Simulation summary

crystal, case, method, remark, result
amorphous indium-gallium oxide (1:2 In:Ga), "Ga atom (neighbours O at 1.79, 1.86, 1.87 and 1.91 Å; nearest metal Ga at 3.20 Å; 2.1 Å from the defect) at an O vacancy (charge +2; the missing O was bonded to 3 Ga; nearest metals Ga at 1.9 Å, Ga at 2.1 Å, Ga at 2.4 Å, Ga at 3.1 Å and In at 3.3 Å)", r2SCAN ΔSCF, "not checked against measurements; a learned potential made the glass; without the cell's charged background, about 0.2 eV higher per unit of positive charge", Ga 2p core-level shift (CLS) from the mean Ga binding energy in the pristine film 0.21 eV
individual Ti adatom at the Rh(111) B-step with triangular microfacets, -, transition-state theory on RPBE with PBEsol's prefactor, "the same calculation in r2SCAN+rVV10 missed its lab check on barriers; the prefactor is assumed, and may be tenfold off", Γ_ex per path for step descent at 25 °C 9.6e+08 s⁻¹; Γ_ex per path for step descent at 100 °C 4.8e+09 s⁻¹; Γ_ex per path for step descent at 250 °C 3e+10 s⁻¹; Γ_ex per path for step descent at 400 °C 8.4e+10 s⁻¹